hybrid DFT (HSE06) gives orthorhombic yttrium nickel selenide Y7Ni2Se2 [Imm2, #44] a calculated electronic band gap of 0.00 eV.
hybrid DFT (HSE06) predicts that trigonal Al2B2P3As(11-20) surface [P3m1, #156] (8.8 Å slab) has a calculated electronic band gap of 1.55 eV.